Simulation summary

ordered W0.4Mo0.6Se2, point defect P_Se (site 2 of 5) in a sheet, on 1 of 20 sublattice sites / TASK / net spin moment of the cell 1 μB
cubic Rh6Mn2B (1 1 1) surface (#225), thickness t = 17.9 Å / r2SCAN meta-GGA / density of states within about 0.2 eV of the Fermi level 0.850 states/eV per atom / spin polarisation near the Fermi level 23.14 % / largest spin moment on one atom 4.389 μB
CaPdRuGe2 (I-4m2), In substituting for Pd, 1 in 5 / PET-OMAD-S (machine-learned potential) / substitution energy 2.01 eV
triclinic In7As6Sb (#1) / HSE06 hybrid DFT / calculated widest gap near the Fermi level 0.264 eV / calculated gap between filled and empty levels 0.264 eV
Cs2CeCl6 (P-3m1), (0001) surface, 18.0 Å film / SCAN (remark: doubtful: it includes the strain energy of another functional's geometry) / surface energy 0.08 J/m²
Cr2ZrS4, (001) film, about 11 Å thick (on the ordered crystal's own axes) / DFT-LDA / density of states within about 0.2 eV of the Fermi level 0.597 states/eV per atom / spin polarisation near the Fermi level 31.56 % / largest spin moment on one atom 2.674 μB
monoclinic RhRuCa2O6 (1 1 0) surface (#12), thickness t = 5.9 Å / DFT (PBEsol) / density of states within about 0.2 eV of the Fermi level 0.401 states/eV per atom / spin polarisation near the Fermi level 31.90 % / largest spin moment on one atom 0.695 μB
La3Pd2NiSn3 (P31m), Sb substituting for Sn, 1 in 9 / N12 / density of states within about 0.4 eV of the Fermi level 0.528 states/eV per atom
hexagonal Sn2Al3CoSc3 (10-10) surface (#189), thickness t = 12.0 Å / MACE-MPA-0 (machine-learned potential) / surface energy 1.01 J/m²
orthorhombic PdCs2S2 (1 0 0) surface (#36), thickness t = 3.7 Å / r2SCAN meta-GGA / surface energy 0.47 J/m²
rhombohedral YSiO (#166) / HLE17 / calculated widest gap near the Fermi level 0.990 eV / calculated gap between filled and empty levels 0.990 eV
rhombohedral Ni5PdCo (#160) / DFT (PBEsol) (remark: without LO-TO splitting) / highest zone-center phonon frequency 299 cm⁻¹
cubic zirconium trialuminide, neutral point defect Zr_Al, periodic cell with 32 atoms / HSEsol / density of states within about 0.4 eV of the Fermi level 0.339 states/eV per atom
tetragonal Y4N3 (#139) / DFT (PBEsol) (remark: doubtful: it relaxed to a cell whose proportions differ from the given one's by over 8%) / density of states within about 0.4 eV of the Fermi level 0.361 states/eV per atom
SrMgPt2Sn (I-4m2), (100) surface, 8.7 Å film / TM (remark: doubtful: it includes the strain energy of another functional's geometry) / surface energy 1.16 J/m²
tetragonal Zr2N2O (1 0 0) surface (#139), thickness t = 10.0 Å / HSE06 hybrid DFT / surface energy 1.11 J/m²
HgBi2 (P-3m1), (10-10) surface, 11.7 Å film / r2SCAN meta-GGA / mean distance to the nearest neighbour 2.982 Å / distance between the film's outermost nuclei 9.945 Å / shortest distance between two atoms 2.952 Å
cubic Zn3BeS4 (#215) / SCAN+rVV10 / mean electron effective mass 0.26 electron masses
monoclinic W2NbS5Te (#8) / HSE06+D3(BJ) / density of states within about 0.4 eV of the Fermi level 0.277 states/eV per atom
Ag2CoSn3Se8 (R-3m), neutral Sn vacancy, 28-atom cell, from the pure elements / DFT-LDA (remark: doubtful: it includes the strain energy of another functional's geometry) / formation energy 3.04 eV
orthorhombic La2MgO4 (1 1 0) surface (#64), thickness t = 10.0 Å / DFT-LDA (remark: doubtful: it includes the strain energy of another functional's geometry) / surface energy 1.47 J/m²
RhPtSi (F-43m), Zn substituting for Pt, 1 in 8 / SG4 / density of states within about 0.4 eV of the Fermi level 0.272 states/eV per atom
scheelite-type calcium molybdate, point defect Se_O, on 1 of 16 sublattice sites / HSE06 hybrid DFT / substitution energy 4.30 eV
orthorhombic AlIrRuMo5 (#25), neutral point defect V_Ir, periodic cell with 32 atoms / HSE06 hybrid DFT / density of states within about 0.4 eV of the Fermi level 0.553 states/eV per atom
hexagonal AlRuU (#189), neutral point defect V_Ru (next to 6 Al and 3 U), 27 atoms per supercell, pure elements as reference / DFT (PBEsol) / formation energy 2.26 eV
monoclinic VTa2O6 (0 1 0) surface (#12), thickness t = 5.6 Å / DFT (PBEsol) / largest spin moment on one atom 2.116 μB
Ta3W3Mo (R3m), Cr substituting for Mo, 1 in 4 / r2SCAN meta-GGA / density of states within about 0.4 eV of the Fermi level 0.606 states/eV per atom
monoclinic MnV2Br6 (#12) / rVV10 (remark: not the ground state) / calculated widest gap near the Fermi level 0.318 eV / calculated gap between filled and empty levels 0.318 eV
tetragonal Rh2Mg2Sr (#139), point defect Li_Mg, on 1 of 10 sublattice sites / DFT-LDA (remark: doubtful: it includes the strain energy of another functional's geometry) / substitution energy 1.02 eV
orthorhombic Au5AgLa2Ca (#38) / PET-OMat-S (machine-learned potential) / bulk modulus 60 GPa
monoclinic La5BaSb6 (#12), point defect K_La (site 3 of 3), on 1 of 15 sublattice sites / HSE06 hybrid DFT / density of states within about 0.4 eV of the Fermi level 0.507 states/eV per atom
rhombohedral Nb2Ta2HfC5 (#166), point defect Zr_Ta, on 1 of 8 sublattice sites / r²SCAN+D3(BJ) / substitution energy -0.81 eV